Co₃Rh [P-6m2] | WC | density of electronic states g(E) within roughly 0.2 eV on either side of the Fermi level 1.119 states/eV per atom | Fermi velocity averaged over the Fermi surface 2.911 10⁵ m/s | spin polarization ratio near the Fermi energy -23.50 % | highest spin moment of any atom 1.773 Bohr magnetons
Ca4VBi5O13 [Pm] | r2SCAN | highest spin moment of any atom 1.830 Bohr magnetons
Ge₃NiPdRu₂Si [P1], P1 ordered phase, 50% dissimilar pairs | N12 (remark: doubtful: it includes the strain energy of another functional's geometry) | formation enthalpy -0.50 eV per atom
Ga2Al2NAs3 [P-4m2], +0.75% biaxial strain in the (001) plane | N12-SX | calculated band gap 1.35 eV